formula & symmetry & case & theory & remark & net magnetic moment μ [μB per atom] & experimental value \\
\hline
LaTiO2Te & P4/mmm & - & DFT-LDA & doubtful & 0.00 & - \\
zeta-dimanganese nitride & Pbcn, No. 60 & +2.4% uniaxial strain along [001] & DFT-LDA & - & 1.15 & - \\
NiCoFe$_2$ & P4/mmm, No. 123 & +1% biaxial strain in the (001) plane, other dimensions held & GGA-PBE & - & 2.04 & - \\
FeHgBa$_2$S$_4$ & P4/mmm, No. 123 & +1% biaxial strain in the (110) plane, other dimensions held & GGA-PBEsol & - & 0.40 & - \\
FeNi & P$\bar{6}$m2, No. 187 & -1.6% uniaxial strain along [1-100] & GGA-PBE & - & 1.59 & unstrained Fe0.5Ni0.5 (alloy, Fm-3m): saturation moment per atom = 1.56 μB (single crystal, 300 K, disordered, volume magnetization) \\
NiPtFe$_2$ & Cmmm, No. 65 & - & r²SCAN & - & 1.73 & - \\
vanadium(III) oxychloride & - & two-dimensional crystal & WC & - & 0.67 & - \\
Ga$_3$OsGd & Pm$\bar{3}$m, No. 221 & - & PBE+U & - & 0.47 & - \\
MnZnS2 & Cm & +1.5% biaxial strain in the (010) plane & GGA-PBEsol & - & 0.00 & - \\
MgMnSSe & - & two-dimensional crystal, on the lattice of MnFeSSe & r²SCAN & - & 1.24 & - \\
hexagonal iron selenide & P6$_3$/mmc, No. 194 & +0.75% biaxial strain in the (0001) plane & GGA-PBE & - & 1.18 & - \\
MnCuO$_2$ & P$\bar{1}$, No. 2 & +2.4% biaxial strain in the (100) plane & vdW-DF-cx & - & 0.00 & - \\
Ti$_2$LuScO$_6$ & P$\bar{3}$m1, No. 164 & - & WC & - & 0.06 & - \\
NbMnC & Pnc2 & +3.6% uniaxial strain along [001] & GGA-PBE & - & 0.54 & - \\
MnSr$_4$O$_6$ & R$\bar{3}$c, No. 167 & - & r²SCAN & - & 0.27 & - \\
MoMnN & I-4m2 & - & GGA-PBE & - & 0.68 & - \\